## tetragonal GeSi3 (space group #115), (100) in-plane biaxial strain of -3%
Tersoff (force field) results
strain energy per atom: 23.77 meV atom⁻¹
mean in-plane stress σ∥ (positive = tensile): -6.386 GPa

## ilmenite NiTiO3 (space group R-3), +2.4% biaxial strain in the (0001) plane
PET-OMat-S (machine-learned potential) results
strain energy per atom: 13.89 meV atom⁻¹
mean in-plane stress σ∥ (positive = tensile): 8.824 GPa

## orthorhombic HfReV (space group #74), -1% [100] uniaxial strain
optB88-vdW results
D(E) averaged from about 0.2 eV below to about 0.2 eV above EF: 0.525 states/eV per atom

## monoclinic GeNi3PtSi3 (space group #6)
MACE-MPA-0 (machine-learned potential) results
lowest optical-branch frequency at the BZ center (negative for an imaginary mode): 87.57 1/cm

## orthorhombic FeHO2 (space group #31)
LDA results
cell length a: 2.750 Å
b-axis lattice constant: 4.160 Å
c lattice constant: 4.646 Å
crystal density: 5.553 g/cm^3
⟨dNN⟩: 1.355 Å
measured: FeHO2 (goethite, Pnma): density = 4.37 g/cm³ (from specific gravity)

## trigonal carbon dioxide (space group #152), 4 GPa
PBE results
remark: doubtful: it includes the strain energy of another functional's geometry
H − H(P41212): 83.22 meV atom⁻¹

## orthorhombic vanadium dioxide (space group #74), ferromagnetic configuration
r2SCAN results
maximum site-projected spin moment: 1.091 μ_B

## cubic Br6Cs2InLi (space group #225), 1.5 GPa
PBEsol results
cell length a: 10.58 Å
crystal density: 4.861 g/cm^3
⟨dNN⟩: 2.860 Å
mean bond length between the Li site and its 6 nearest neighbours: 2.637 Å